Simulation summary

1. free-standing α-PbO₂-type (Pbcn) GeO₂(110) slab with 4 cation layers, indexed on a 4.3 × 5.3 × 4.8 Å cell, with 2 H2O taken up on each face per 33 Å² cell: LDA on r2SCAN+rVV10 geometries (remark: not checked against measurements) ΔE vs. bulk rutile (P42/mnm) + free H₂O at 0 K -96.4 meV per cation, E_rel of the parent bulk (ref. bulk rutile, P42/mnm) 91.3 meV per cation